First-principles data

## HI adsorbed on the Mo(110) surface precovered with 2.7 × 10^14 CH2CHCH2/cm², 1.12 nm² cell
rev-vdW-DF2 results
remark: this method missed its lab check on clean surfaces; an adsorbed state may be short-lived
adsorption energy difference from the bare surface (positive if weaker): 0.11 eV

## OOH adsorbed on Ru(0001) precovered with 3.1 Me-amd per nm², 1.59 nm² cell, Me-amd: N,N'-dimethylacetamidinate
rev-vdW-DF2 results
remark: this method missed its lab check on clean surfaces; an adsorbed state may be short-lived; a bond is so stretched that an adsorbate may be little more than its pieces; includes a transfer of charge that depends on the cell, and is probably overstated; the clean surface was searched harder than the layer; the clean surface's cell may differ in width
adsorption energy difference from the bare surface (positive if weaker): 0.29 eV